Simulation summary

ordered In0.75Ga0.25N [Cm]; HSE06; Nv*K* (electrons, HSE06) 0.9; HSE06 electron effective mass along the lightest direction 0.10 m_0; HSE06 electron effective mass along the heaviest direction 0.11 m_0; assured Fermi surface complexity factor for electrons from HSE06 0.9; assured DOS mass md* for electrons from HSE06 0.10 m_0; minimum vertical separation between the two lowest conduction bands near the CBM (HSE06, up to 5 eV) 3.01 eV
arsenic pentoxide (100)/zinc gallium telluride (100) interface; r2SCAN+rVV10; interfacial work of separation 1.21 J m-2; shortest interfacial contact distance 1.86 Å; interface dipole potential step ΔV 0.514 eV
pentaniobium trisilicide (110)/AlB2-type yttrium disilicide (11-20) interface; r2SCAN+rVV10; interfacial work of separation 3.31 J m-2; shortest interfacial contact distance 2.47 Å; contact potential difference Φ(Nb5Si3) − Φ(YSi2) 0.327 eV
bilayer with magnesium bromide on top of In2Se3-oct; HSE06 with r2SCAN's spin-orbit shift; calculated band gap of In2Se3-oct 1.50 eV; calculated band gap of MgBr2 5.90 eV
rhombohedral copper aluminum oxide (01-12)/lanthanum yttrium oxide (100) heterojunction; r2SCAN+rVV10 with HSE06 band edges; valence-band offset (CuAlO2 minus LaYO3) 1.48 eV; conduction-band offset (CuAlO2 minus LaYO3) -1.38 eV
bilayer with platinum ditelluride on top of hafnium diselenide; r2SCAN+rVV10 with HSE06 band edges (remark: unreliable, as it has next to no gap; this method failed a lab check: barrier for holes); valence-band offset (HfSe2 minus PtTe2) -1.19 eV
α-W(110)/tetragonal hafnium oxide (100) interface, fit 2; r2SCAN+rVV10 (remark: this method failed a lab check: work of separation); interfacial work of separation 2.00 J m-2
cesium lead chloride (110)/indium phosphide (110) heterojunction; r2SCAN+rVV10 with HSE06 band edges; valence-band offset (CsPbCl3 minus InP) -0.319 eV; conduction-band offset (CsPbCl3 minus InP) -0.149 eV
zirconia covered by FeTi; r²SCAN (remark: a learned potential made the glass; this method failed a lab check: effective work function on HfO₂); effective work function (EWF) 3.77 eV
Sr3P2O8(0001)/gallium phosphate (0001) heterojunction; r2SCAN+rVV10 with HSE06 band edges; valence-band offset (Sr3P2O8 minus GaPO4) 0.433 eV; conduction-band offset (Sr3P2O8 minus GaPO4) 1.25 eV
strontium metatantalate (100)/germanium(110) interface; r2SCAN+rVV10; interfacial work of separation 0.873 J m-2; shortest interfacial contact distance 1.99 Å; interface dipole potential step ΔV -1.52 eV
RbHgF3(100)/strontium zinc oxide (101) interface; r2SCAN+rVV10; interfacial work of separation 1.47 J m-2; shortest interfacial contact distance 2.00 Å; interface dipole potential step ΔV 0.539 eV
ordered ScTe0.5S0.5 [R3m]; r²SCAN; bulk modulus 86 GPa
platinum(100)/gold(100) interface, fit 4; r2SCAN+rVV10; interfacial work of separation 3.16 J m-2; shortest interfacial contact distance 2.63 Å; contact potential difference Φ(Pt) − Φ(Au) 0.648 eV
iron(110)/magnesium aluminate (110) interface; r2SCAN+rVV10 (remark: this method failed a lab check: work of separation); interfacial work of separation 1.61 J m-2
alumina covered by Y3Ti; r²SCAN (remark: a learned potential made the glass); workfunction of the detached gate metal 2.91 eV